Calculated properties

CoSi2 in Fm-3m, cleavage through a sheet of Ru on Co sites in the (111) plane, fluorite-type structure, 2.05 Ru per nm² or 1 per 4 primitive cells of the plane, neutral cell, cut between atomic planes 1.53 Å apart, with Si outermost on both sides by RPBE on rescaled r2SCAN geometries (remark: not checked against measurements) → change in the relaxed work of separation per Ru atom (its segregation energy from the crystal to the new surface, negative if it embrittles) -0.37 eV, relative change in the relaxed work of separation (from the pure crystal's) -4.5 %, relaxed work of separation (both faces together) 2.51 J/m²